According to r2SCAN+rVV10, NpCe2Tl3S6 (space group C2/m) has a site moments (Ce) of 1.01 μB and a site moments (Np) of 3.59 μB.

According to r²SCAN, RhNi14Ge (space group Amm2) has a site moments (Rh) of 0.44 μB.